{"compound": "NpTiS3", "space_group": "Pnma", "method": "r2SCAN meta-GGA", "N(EF) with SOC [per eV per atom]": 0.27}
{"compound": "A15 V3Au", "space_group": "Pm-3n", "method": "r2SCAN meta-GGA", "unscreened plasma frequency [eV]": 2.34, "vF,rms [×10⁵ m/s]": 1.55, "ρ0λ product [×10⁻¹⁶ Ω m²]": 15.7}